Calculated properties

Compound & Symmetry & System & Functional & Remark & Result \\
\hline
4H-SiC & P63mc & interstitial Sb, in the lowest form on its migration path & GGA-PBEsol & a rival form or path lies close; not checked against measurements & relaxation volume of the defect with charge +3, electron chemical potential at the VBM 21.2 Å^3; relaxation volume in charge state +3 with the Fermi level at the conduction band minimum 21.7 Å^3 \\
InGaZnO4 (indium gallium zinc oxide) & P2/m & P on the O site (P_{O}), Ga and Zn ordered in rows, charge +1, C1 but nearly Cs symmetry, local vibrational mode: the only one, mainly a stretch of O-P & r²SCAN & its lab check passed, but had no case like this; the structure may be metastable in r2SCAN; may lie within the host's longitudinal optical band & harmonic wavenumber shift Δν for ¹⁸O-for-¹⁶O substitution at one oxygen atom 1.70 Å from the defect's phosphorus -11.8 cm^-1 \\
Ru growth on Ru(0001) by thermal ALD with dicarbonyl(cyclopentadienyl)(methyl)ruthenium(II) followed by H2O & - & doses: 10 Pa for 2 s then 100 Pa for 10 s, with 5 s purges & a mean-field microkinetic model on RPBE//rev-vdW-DF2 (worse than guessing on published processes) & this model missed its lab check; the model has no sink for the precursor's carbon, so any that stays limits growth; no growth of Ru, with solid C favoured; that may be false, as this functional puts deposition too far uphill; not yet steady & net Ru GPC at 100 °C 0.011 atoms/nm² \\
gaseous W(OMe)⁺ & - & quintet, cation of: methoxotungsten & ωB97X-D3(BJ) & - & d(W–O) 1.790 Å \\